{"formula": "adsorbate-free Si(100) with tilted dimers in a p(2×2) arrangement", "case": "gain peak (mostly the rock of CH3 bonded to N; the higher in wavenumber of 2 such) in the infrared difference spectrum (after less before, reacting groups only, field normal to the surface, 20 cm-1 line width) of the step SiMe3(NMe2) → SiMe3* + NMe2*, A_cell = 1.2 nm²", "xc": "r2SCAN+rVV10", "remark": "not checked against measurements; this method's intensities are noisy on Si and Ge, and weak ones by twofold or more; the product may have lower forms", "IR band strength gained per cell, quoted for a single line with the same peak height [km/mol]": 9.2}
{"formula": "amorphous SiO2 surface with 4.1 OH groups per nm²", "case": "gain peak (mostly the N-C stretch of CH3 bonded to N) in the infrared difference spectrum (after less before, reacting groups only, field normal to the surface, 20 cm-1 line width) of the step O-H* + Hf(NEtMe)4 → O-Hf(NEtMe)3* + HNEtMe, A_cell = 1.5 nm²", "xc": "r2SCAN+rVV10", "remark": "not checked against measurements; one small patch, and a learned potential made the glass; the product may have lower forms", "IR band strength gained per cell, quoted for a single line with the same peak height [km/mol]": 26}